- 3C-SiC (F-43m), Ge on Si's site, neutral, 1e20 defects/cm³, 300 K, relaxation-time approximation: PBEsol (partly with r2SCAN force constants) + T-matrix and Boltzmann transport (remark: the same calculation in r2SCAN missed its lab check; may not be converged in the phonon mesh) phonon frequency at 50% thermal conductivity accumulation 3.1 THz, MFP below which phonons contribute 50% of the lattice thermal conductivity 790 nm